Calculated properties

Task: estimate the rev-vdW-DF2//r2SCAN+rVV10 result for the reaction Y* + SnCl4(g) → [1 Sn in Y's place, with 1 Cl adsorbed]* + YCl3(g) at a top Y atom (originally bonded to 5 O) on clean (111) surface of bixbyite Y₂O₃ (1.94 nm² cell) (remark: not checked against measurements).
Answer: energy of reaction for the conversion -0.38 eV

Q: What does ωB97M-V/SMD//B3LYP-D4 give for the aqueous cleavage of the Si-O bond of Si(OSiH3)2(OH)-OSiH3 (a cluster model of SiO2) by NH2O⁻ (3 further explicit waters, etchant at 1 mol/L, associative path) (remark: this method missed its lab check; a lower path may exist; B3LYP-D4 and ωB97M-V disagree, so the saddle may be misplaced)?
A: The gas-phase ΔE_el part of the activation Gibbs energy at 25 °C is 83.1 kJ mol⁻¹ and the continuum solvation term of the activation Gibbs energy ΔG‡ at 25 °C is -40.7 kJ mol⁻¹.

Q: What does r2SCAN+rVV10 give for the band of the Hf-O stretch of O bonded to C and Hf (mixed with the bend of OH bonded to Hf and Si; one mode per cell) at the reacting site after the step O-HfCl3* + MeOH → O-HfCl2(OMe)* + HCl (earlier: HfCl4 binds at O-H and loses Cl as HCl) on Q³ α-cristobalite SiO₂(101) surface (4.9 SiOH nm⁻²) (1.6 nm² cell) (remark: the product may have lower forms)?
A: The average length of the stretching bonds is 1.933 angstrom and the longitudinal Cartesian force constant between the bonded atoms is 21.1 eV/Å².

Task: estimate the r²SCAN result for an In atom (neighbours O at 2.07, 2.10, 2.34 and 2.52 Å; H at 1.80 Å; nearest metal In at 3.25 Å; 1.8 Å from the defect) at an O vacancy holding two H (charge 0; as two H on metals; the missing O was bonded to 2 In and 1 Zn; nearest metals Zn at 2.0 Å, In at 2.2 Å, In at 2.5 Å, Zn at 2.7 Å and In at 3.5 Å) in amorphous indium-zinc oxide (5:1 In:Zn) (remark: not checked against measurements; a learned potential made the glass; includes a lasting rearrangement of the glass; with the core hole its sign may differ).
Answer: initial-state In 1s core-level shift (CLS) from the mean In binding energy in the defect-free film 0.45 eV and change in the atom's initial-state In 1s binding energy on introducing the defect 0.09 eV

Q: What does r²SCAN give for cubic vanadium carbide (VC) (Fm3̄m, No. 225) (in tension along [100], other stresses relaxed) (remark: not checked against measurements; in r2SCAN an instability sets in before the peak)?
A: The engineering strain at the peak of the tensile stress–strain curve is 17.5 %.

Q: What does ωB97M-V//ωB97X-D3(BJ) give for the gas-phase dissociation Co(NH2)(iPr-amd)⁺ → Co(iPr-amd) + NH2⁺ (iPr-amd: N,N'-diisopropylacetamidinato) (remark: not checked against measurements; a ground state's spin is unsure)?
A: The D(0 K) is 7.59 eV.

Task: estimate the RPBE//rev-vdW-DF2 result for breakdown of Zn(C₂H₅)₂* into Zn(C₂H₅)* and C₂H₅* on an Ru(0001) surface carrying a preadsorbed Zn layer of 15.7 atoms per nm² (1.02 nm² cell).
Answer: apparent activation energy relative to the gas-phase reactant 0.77 eV

Task: estimate the r2SCAN with HSE06 band edges result for Ir substituting for Mg in cubic ordered Mg₀.₁₂₅Zn₀.₈₇₅Se (F4̄3m, No. 216) (an ordered alloy).
Answer: max. stable charge state q 2 e and minimum stable charge q_min -1 e

Task: estimate the r²SCAN result for vacancy-mediated Y diffusion in tetragonal CuAl₂ intermetallic (I4/mcm, No. 140) (on Al's site, paired with a vacancy of Al) (remark: not checked against measurements).
Answer: vacancy–solute binding energy, positive for attraction 1.56 eV

Q: What does r²SCAN give for a Zn atom (bonded to 4 O; 2.85 Å from the defect) at an O vacancy holding one H (charge -1; as H on metal; the missing O was bonded to 1 In and 3 Zn; nearest metals Zn at 1.7 Å, In at 1.8 Å, Zn at 2.2 Å, Zn at 2.5 Å and Zn at 3.5 Å) in a-In–Ga–Zn–O with cation ratio In:Ga:Zn = 1:1:2 (remark: not checked against measurements; a learned potential made the glass; it may ionize in a larger cell; metals trap two of the electrons, and in HSE06 such forms are almost never as stable as charge +1; without the cell's charged background, about 0.2 eV higher per unit of positive charge; with the core hole its sign may differ)?
A: The initial-state Zn 1s core-level shift (CLS) from the mean Zn binding energy in the defect-free film is -0.02 eV and the change in the atom's initial-state Zn 1s binding energy on introducing the defect is 0.04 eV.

Task: estimate the optB88-vdW on rev-vdW-DF2 geometries result for an ordered monolayer of the amine C18H39N (R-NH2 → RNH2*, R = octadecyl) on clean β-Mo₂N(001) (remark: not checked against measurements; r2SCAN+rVV10's magnetism here may be an artefact; the uncoated surface has a lower, rebuilt form; a small difference, which magnifies errors).
Answer: reaction energy per additional molecule as coverage goes from 3.69 to 5.54 nm⁻² (negative if favourable) -2.7 eV

Task: estimate the r²SCAN result for cubic aluminum phosphide (AlP) (F4̄3m, No. 216) (in tension along [100], other stresses relaxed).
Answer: strain energy at 1% tensile strain 0.6 meV per atom, strain energy at 2.5% tensile strain 3.9 meV per atom, strain energy at 5% tensile strain 15.9 meV per atom, strain energy at 7.5% tensile strain 36.3 meV per atom, strain energy at 10% tensile strain 65.5 meV per atom and strain energy at 12.5% tensile strain 103.7 meV per atom